Computed values

crystal & theory & remark & result \\
\hline
O/Zr(0001) after exposure to 100 L of O2 at 250 K & kinetic Monte Carlo on the mean of r2SCAN and BEEF-vdW & a bulk oxide is more stable & oxygen coverage 1 ML \\
(10-13) grain boundary in ruthenium with carbon occupying interstitial position 1 & r2SCAN & - & excess volume 0.273 Å; specific resistance 0.386 fΩ m² \\
wide sample 5 of the contact of amorphous Ti0.50Si0.50 on silicon with Si replaced by P at plane 3, site 4 (4 Si neighbours) & HSE06 (our DFT code, unrelaxed) & - & segregation energy from the bulk -0.5 eV; shift of the electron barrier -0.432 eV \\
Si atom jump along Si(1+)–O–Si(4+) (across 17, θ(Si–O–Si) = 139°) in Si(111)/SiO2 interface model A & r2SCAN (VASP, relaxed, arrangements: 10, mesh: 3) & - & formation energy relative to the atom in crystalline Si 3.40 eV \\